{"formula": "Fr2LiMnH6", "sg": "P-3m1", "xc": "r2SCAN", "H NQCC (absolute value) [MHz]": 0.051, "highest H NQR frequency [MHz]": 0.039}
{"formula": "Ni4RhCu3", "sg": "P2/c", "xc": "r2SCAN", "density of states at the Fermi level [per eV per atom]": 0.84}